Crystal & Space group & System & Functional & Remark & Result & measured \\
\hline
Fe2VSe3 & P21/m & (10-1) surface & DFT-r2SCAN & - & adsorption energy of H by r2SCAN 0.91 eV; adsorption energy of Cl by r2SCAN 0.38 eV; adsorption energy of H less that of Cl by r2SCAN 0.53 eV & - \\
Al2TbSi2 (10-12) & P-3m1 & - & DFT-r2SCAN & - & surface energy 0.89 J/m² & - \\
AcAlO3 & Pm-3m & - & r2SCAN with spin-orbit coupling & - & split-off energy of the valence edge in r2SCAN 0.428 eV; spin splitting at the valence edge in r2SCAN 0.000 meV; linear coefficient of the valence edge's spin splitting in r2SCAN 0.00 eV Å; share of Rashba's pattern in the valence edge's spins in r2SCAN 0.00 %; spin splitting at the conduction edge in r2SCAN 0.000 meV & - \\
zinc telluride (ZnTe) & F-43m & - & r2SCAN+rVV10 & - & density 5.67 g/cm³; energy above competing phases -365 meV/atom; cohesive energy 2.61 eV/atom & density 5.6 g/cm³ (zincblende, 300 K), cohesive energy 109 kcal/mol \\
xenotime yttrium(III) phosphate & I4_1/amd & - & DFT-HSE06 & - & electronic permittivity 3.01; lowest optical vibration at Γ 125 cm⁻¹; highest vibration at Γ, with the longitudinal shift 1202 cm⁻¹ & - \\
KRbSiS3 & C2/m & - & derived from HSE06, and from the study of self-trapping (r2SCAN, with the carrier's self-interaction removed), with any spin-orbit correction & - & calculated band gap, with any spin-orbit shift, less the depth of the self-trapped hole's level 2.51 eV & - \\
Y2CaO (11-26) & R-3m & - & DFT-r2SCAN & - & work function 2.82 eV & - \\
In3AlP4 & P-43m & Fe on Al's site & r2SCAN, against HSE06's band edges & - & defect's acceptor level, above the valence-band top 1.08 eV; defect's deepest level, from the nearer band edge 0.92 eV & - \\
Ir2V (0001) & P-3m1 & - & DFT-r2SCAN & - & surface energy 1.87 J/m² & - \\
V3CaO8 & P2_1/m & - & r2SCAN+U & the magnetic order is undecided & largest atomic moment 0.67 μB; magnetisation 0.07 T; lead of parallel spins over the best other order 0.0 meV per magnetic atom & - \\
K3DyAs2S8 & C2/c & interstitial Ca & r2SCAN+rVV10, against HSE06's band edges & 4f levels left out & defect's donor level, below the conduction-band bottom 1.13 eV; defect's deepest level, from the nearer band edge 1.13 eV & - \\
BiNdCa & I4/mmm & - & r2SCAN+rVV10 & - & bulk modulus 40 GPa & - \\